Computed values

2H-TaSe2 (P6_3/mmc)
functional: r2SCAN
remark: doubtful: a reported test of magnetic order or of stability may not show what is said of it
density of electronic states g(E) within roughly 0.4 eV on either side of the Fermi level: 0.625 states/eV per atom

tetragonal CoPt4 (I4/mmm), point defect Ni_{Co}, 1 of 5 replaced
functional: PBEsol
density of electronic states g(E) within roughly 0.4 eV on either side of the Fermi level: 1.288 states/eV per atom
spin polarization ratio near the Fermi energy: -15.34 %
total spin magnetic moment of the cell: 12.95 μ_B
largest local magnetic moment (spin contribution): 1.979 μ_B

tetragonal La5Ag2In (I4/mcm), point defect Va_{In}[0], calculated in a cell of 32 atoms
functional: PBEsol
density of electronic states g(E) within roughly 0.4 eV on either side of the Fermi level: 1.302 states/eV per atom

tetragonal CuTi4InSe8 (I-4m2), point defect Cu_{Se}[0] (next to 1 Cu and 3 Ti), calculated in a cell of 28 atoms
functional: r2SCAN
density of electronic states g(E) within roughly 0.4 eV on either side of the Fermi level: 0.350 states/eV per atom
spin polarization ratio near the Fermi energy: 55.40 %
total spin magnetic moment of the cell: 7.287 μ_B
largest local magnetic moment (spin contribution): 0.924 μ_B

SrPt3Si2 (P63/mmc), neutral Si-on-Pt antisite (12-fold site), 36-atom cell
functional: MS-PBEl
remark: doubtful
density of electronic states g(E) within roughly 0.4 eV on either side of the Fermi level: 0.359 states/eV per atom

hexagonal Ti3C2Si (P6_3/mmc), point defect Mo_{Si}, 1 of 8 replaced
functional: r2SCAN
density of electronic states g(E) within roughly 0.4 eV on either side of the Fermi level: 0.341 states/eV per atom

cubic TaCo2 (Fd-3m)
functional: PBEsol
density of electronic states g(E) within roughly 0.4 eV on either side of the Fermi level: 1.396 states/eV per atom
spin polarization ratio near the Fermi energy: -10.49 %
largest local magnetic moment (spin contribution): 0.308 μ_B

ScNbSi (P4/nmm), neutral Nb vacancy, 24-atom cell
functional: PBEsol
remark: doubtful: the average over energy may be far from the value at the Fermi level itself, and can even change the other way
density of electronic states g(E) within roughly 0.4 eV on either side of the Fermi level: 0.809 states/eV per atom

orthorhombic TiFeSi (Pnma), point defect Va_{Fe}[0], calculated in a cell of 24 atoms
functional: r2SCAN+rVV10
density of electronic states g(E) within roughly 0.4 eV on either side of the Fermi level: 0.537 states/eV per atom

A15 Nb3Te, point defect Al_{Nb}, 1 of 24 replaced
functional: HSE06
density of electronic states g(E) within roughly 0.4 eV on either side of the Fermi level: 0.414 states/eV per atom

orthorhombic TiTaW4 (Cmmm)
functional: GAM
density of electronic states g(E) within roughly 0.4 eV on either side of the Fermi level: 0.771 states/eV per atom

trigonal Ni2In2Bi (P3m1)
functional: PBEsol
density of electronic states g(E) within roughly 0.4 eV on either side of the Fermi level: 0.505 states/eV per atom

orthorhombic Sr2AuIn7 (Cmm2), point defect Ba_{Sr} (next to 16 In), 1 of 6 replaced
functional: r2SCAN
density of electronic states g(E) within roughly 0.4 eV on either side of the Fermi level: 0.302 states/eV per atom

Mg4IrPtSi2 (P-6m2)
functional: vdW-DF3-opt1
density of electronic states g(E) within roughly 0.4 eV on either side of the Fermi level: 0.186 states/eV per atom

monoclinic Ba2CaMgN8 (C2)
functional: PBEsol
density of electronic states g(E) within roughly 0.4 eV on either side of the Fermi level: 0.493 states/eV per atom

tetragonal Ti2NiB2 (P4/mbm), point defect Al_{Ni}, 1 of 8 replaced
functional: BEEF-vdW
density of electronic states g(E) within roughly 0.4 eV on either side of the Fermi level: 0.596 states/eV per atom

TaWS3Te, point defect Br_{Te} in a sheet, 1 of 6 replaced
functional: r2SCAN
density of electronic states g(E) within roughly 0.4 eV on either side of the Fermi level: 0.401 states/eV per atom

monoclinic CaY2HfAs4 (P2/m)
functional: PBEsol
density of electronic states g(E) within roughly 0.4 eV on either side of the Fermi level: 0.172 states/eV per atom

tetragonal TiPd5Sb (P4/mmm), point defect Pd_{Sb}[0], calculated in a cell of 28 atoms
functional: r2SCAN+D3(BJ)
density of electronic states g(E) within roughly 0.4 eV on either side of the Fermi level: 0.268 states/eV per atom

TaW2Mo2Si10 (I4/mmm), Sn substituting for Si (next to 5 Si, 1 Ta and 4 W), 10% Sn
functional: optB88-vdW
density of electronic states g(E) within roughly 0.4 eV on either side of the Fermi level: 0.226 states/eV per atom

ZrNi2In5 (C2/m), Co substituting for Ni, 1 in 8
functional: PBEsol
density of electronic states g(E) within roughly 0.4 eV on either side of the Fermi level: 0.426 states/eV per atom

orthorhombic RhPt5In2 (Pbam), point defect Co_{Rh}, 1 of 4 replaced
functional: PBEsol
density of electronic states g(E) within roughly 0.4 eV on either side of the Fermi level: 0.792 states/eV per atom
spin polarization ratio near the Fermi energy: -7.85 %
total spin magnetic moment of the cell: 2.284 μ_B
largest local magnetic moment (spin contribution): 1.709 μ_B

Mg4Rh2AuCu (R-3m), neutral Cu vacancy, 32-atom cell
functional: r2SCAN
density of electronic states g(E) within roughly 0.4 eV on either side of the Fermi level: 0.351 states/eV per atom

trigonal Y3NiCu2Al3 (P31m), point defect Cu_{i}[0], calculated in a cell of 27 atoms
functional: PBEsol
density of electronic states g(E) within roughly 0.4 eV on either side of the Fermi level: 0.635 states/eV per atom

tetragonal Sr2LaRh4Sb3 (P-4m2)
functional: optB88-vdW
density of electronic states g(E) within roughly 0.4 eV on either side of the Fermi level: 0.674 states/eV per atom

tetragonal LaVNiP2 (I-4m2)
functional: HSEsol
density of electronic states g(E) within roughly 0.4 eV on either side of the Fermi level: 0.218 states/eV per atom
spin polarization ratio near the Fermi energy: 60.67 %
largest local magnetic moment (spin contribution): 1.707 μ_B

D024 TiPd3, point defect Sb_{Pd} (site 2 of 2), 1 of 36 replaced
functional: HSE06
density of electronic states g(E) within roughly 0.4 eV on either side of the Fermi level: 0.461 states/eV per atom

orthorhombic Mg5Pt6Al (Immm), point defect Fe_{Pt} (13-fold site), 1 of 12 replaced
functional: HISS
density of electronic states g(E) within roughly 0.4 eV on either side of the Fermi level: 0.190 states/eV per atom
spin polarization ratio near the Fermi energy: -6.85 %
total spin magnetic moment of the cell: 2.874 μ_B
largest local magnetic moment (spin contribution): 3.240 μ_B

monoclinic Ge3SiC (Cm), point defect Al_{Si} (next to 1 C), Al doping level: 25%
functional: AM05
density of electronic states g(E) within roughly 0.4 eV on either side of the Fermi level: 0.101 states/eV per atom

rhombohedral GaAlBi2 (R3m), point defect Te_{Bi} (next to 3 Al and 1 Ga), 1 of 14 replaced
functional: r2SCAN
density of electronic states g(E) within roughly 0.4 eV on either side of the Fermi level: 0.129 states/eV per atom

Co4InO8 (F-43m), Ir substituting for Co, 1 in 8
functional: PBEsol
density of electronic states g(E) within roughly 0.4 eV on either side of the Fermi level: 0.837 states/eV per atom
spin polarization ratio near the Fermi energy: -25.65 %
total spin magnetic moment of the cell: 1.876 μ_B
largest local magnetic moment (spin contribution): 0.213 μ_B

orthorhombic In2GeO (Fdd2)
functional: PBEsol
remark: doubtful: the average over energy may be far from the value at the Fermi level itself, and can even change the other way
density of electronic states g(E) within roughly 0.4 eV on either side of the Fermi level: 0.149 states/eV per atom